Computed values

Formula & System & Functional & Remark & BE(O 1s) relative to E$_{vac}$ of the surface prior to adsorption (single-line experimental calibration) [eV] & ΔE$_B$(O 1s) relative to the substrate line [eV] & Initial-state part of BE(O 1s) − BE(substrate O 1s) [eV] & Final-state contribution to the O 1s core-level shift relative to the substrate peak [eV] \\
\hline
aminated m-HfO$_2$(001) with 3.8 bridging NH$_2$/nm² and 3.8 bridging OH/nm² & surface O atom (bonded to 2 Hf; accepting an H bond from O; 0.7 Å below the adsorbate-free surface's top heavy atom) beside reacted O3 (split into HO2 (with H from the slab, on Hf) and H2NO (with NH2 from the slab, with no bond to the surface)), coverage 0.95 × 10¹⁴ cm⁻² & r²SCAN ΔSCF on r²SCAN+rVV10 geometries & its lab check passed, but had no case like this; the surface is metastable, as it has a lower form; other products may be lower & 534.06 & -0.65 & -0.76 & 0.11 \\